[DFT (r2SCAN)] monoclinic Sc8Se3S4 [C2/m]: B0 = 88 GPa
[DFT (r2SCAN)] monoclinic Na3SbO4 [P2/c]: B0 = 78 GPa
[DFT (r2SCAN)] tetragonal ScZr4Ge3 [I4/mcm]: B0 = 120 GPa
[r2SCAN+rVV10] Cd31TcTe24Se8 [Cmm2]: B0 = 45 GPa
[DFT (r2SCAN)] tetragonal Sc5Os4In [P4/m]: B0 = 149 GPa
[DFT (r2SCAN)] tetragonal CuMg8Zn6AlSe16 [I-42m]: B0 = 56 GPa
[DFT (r2SCAN)] trigonal Tl2Ga4O9 [P3c1]: B0 = 184 GPa
[DFT (r2SCAN)] CoTaO4 [I41md]: B0 = 247 GPa
[r2SCAN+rVV10] cubic BiInTe2 [Fd-3m]: B0 = 38 GPa
[DFT (r2SCAN)] tetragonal Ti11GeSi4 [I422]: B0 = 143 GPa
[DFT (r2SCAN)] cubic TbGa3 [Pm-3m]: B0 = 75 GPa
[r2SCAN+rVV10] orthorhombic K2BeTiO4 [Pca2_1]: B0 = 72 GPa
[DFT (r2SCAN)] triclinic Li3CuHgZnSnSiS8 [P1]: B0 = 51 GPa
[DFT-PBEsol] orthorhombic ScZr5GeN2Te [Pmmn]: B0 = 151 GPa
[r2SCAN+rVV10] tetragonal Cs2AuH2 [I4/mmm]: B0 = 6 GPa
[r2SCAN+rVV10] cubic Ge4Re3Te3 [Im-3m]: B0 = 145 GPa
[DFT (r2SCAN)] cubic Ni7Pt [Fm-3m]: B0 = 206 GPa
[DFT (r2SCAN)] CsK2Bi2Ta3O12 [C2/m]: B0 = 46 GPa
[DFT (r2SCAN)] monoclinic Mo5TcGe6Si6 [P2/c]: B0 = 185 GPa
[DFT (r2SCAN)] IrSn2 [Cmce]: B0 = 135 GPa
[DFT (r2SCAN)] orthorhombic Mg2Zn7InSbTeO16 [C222_1]: B0 = 155 GPa
[DFT (r2SCAN)] monoclinic Sc2Fe2RuAl [C2/m]: B0 = 121 GPa
[DFT (r2SCAN)] orthorhombic Hf6Zr3N [Cmc2_1]: B0 = 117 GPa
[DFT (r2SCAN)] La7AcZr6N14 [R-3]: B0 = 170 GPa